Calculated properties

Within RPA@PBEsol, L12 niobium trialuminide (remark: doubtful: it includes the strain energy of another functional's geometry) is found to have a formation energy of -0.27 eV per atom. In experiments on NbAl3 (I4/mmm), the formation enthalpy is -28.4 kcal/mol, or -0.308 eV/atom (298 K).